DFT-r2SCAN predicts that Y on Ti's site in amorphous Ti42C17N41 (mean over sites) (remark: not checked against measurements; a learned potential made the glass; some hops differ from the host atom's; some hops end in hardly any well; sites were chosen for an easy hop of the host's atom) has a Q − Q_self for the vacancy hop, with Ti as the self-diffusing atom (barrier difference less binding) of -1.67 eV.
HISS gives C_O in m-HfO2 (on the O site with 3 Hf neighbours at a mean 2.08 Å, net spin 0 μB at charge +6 and 1 μB at charge +5) (remark: it has rearranged away from the named sites; one charge is never the lowest (negative U); an unsure charge correction; the host also self-traps holes; such values missed their lab check) a vertical photoluminescence energy for hole capture at charge +5 of 0.90 eV and an E_opt (vertical), hole photoionization to the valence band from charge +6 of 5.09 eV.
harmonic transition-state theory on optB88-vdW//rev-vdW-DF2 predicts that C2H2* → 2 CH* on Si-terminated Mo3Si(110) (remark: the same calculation in rev-vdW-DF2 missed its lab check on barriers) has a log10 of the rate constant of the forward reaction in s⁻¹ at 200 °C of 3.3, a log10 of the rate constant of the forward reaction in s⁻¹ at 300 °C of 5.1, a log10 of the rate constant of the forward reaction in s⁻¹ at 400 °C of 6.4, a log10 of the reverse rate constant in s⁻¹ at 300 °C, per site at unit coverages of 7.6 and a log10 of the reactive uptake coefficient per gas-surface collision at T = 300 °C of 0.0.
transition-state theory on r2SCAN+rVV10 (no better than guessing on published processes) gives the initial uptake of (2,4-dimethylpentadienyl)(ethylcyclopentadienyl)ruthenium after the inhibitor butylphosphonic acid (100 Pa; a full layer wherever it stays) on bare Ru(0001) surface relative to amorphous SiO2 with 4.1 OH nm⁻² (precursor at 10 Pa) (remark: this method missed its lab check on sticking probabilities; first steps on ideal surfaces, not a film's selectivity; one patch of a glass that a learned potential made; the slab has a lower form; this approach missed its lab check on selectivity; uptake on Ru(0001) may be too low; uptake on SiO2 is rough) a log10 uptake rate on Ru(0001) minus log10 uptake rate on SiO2 at 150 °C of -67.7 and a log10 uptake rate on Ru(0001) minus log10 uptake rate on SiO2 at 250 °C of -54.1.
optB88-vdW//r2SCAN+rVV10 predicts that an inhibitor layer of aniline (bound by aniline + OH* → C6H6N* + H2O) on hydroxylated h-La2O3(0001) with 10.0 OH nm⁻² (1.20 nm² cell) (remark: r2SCAN+rVV10 missed its lab check on layers' densities and losses; sensitive to the site; the full layer is unfavourable at 200 °C and 100 Pa; the slab has a lower form) has a saturation coverage, until sites run out or further molecules gain over 0.6 eV less than the first of 3.3 molecules per nm².
DFT-r2SCAN predicts that Au_Si in zircon (ZrSiO4) has a d_min(Au–O), q = +1 of 1.88 Å, a gold displacement from the lattice site in the +1 charge state of 0.05 Å, a d_min(Au–O), q = 0 of 1.93 Å, a gold displacement from the lattice site in the 0 charge state of 0.01 Å, a d_min(Au–O), q = -1 of 1.96 Å and a gold displacement from the lattice site in the -1 charge state of 0.02 Å.
r2SCAN+rVV10 on rev-vdW-DF2 geometries predicts that an ordered monolayer of the carboxylic acid C19H38O2 (R-COOH → RCOO* + ½ H2, R = octadecyl) on bare Ta(110) (4.35 molecules per nm², 1 per cell) (remark: not checked against measurements; a carboxylate has bent over, and binds through its carbon too) has a per-molecule reaction energy ΔE_r (from the uncoated surface and gaseous reactant, ΔE_r < 0 favorable) of -5.11 eV.
DFT-r2SCAN predicts that an H atom (neighbours In at 1.89 Å (which has 4 O), In at 1.91 Å (5 O); nearest O at 2.33 and 2.35 Å) at an O vacancy holding one H (charge 0; as H on metal; the missing O was bonded to 3 In and 1 Ga; nearest metals Zn at 1.7 Å, Ga at 1.8 Å, In at 2.5 Å, Zn at 2.9 Å and Zn at 3.5 Å) in amorphous InGaZnO_x (In/Ga/Zn molar ratio 3/1/2) (remark: a learned potential made the glass; this form is never the stable one in HSE06) has a s-like net spin within the atom's PAW radius of 0.008 electrons.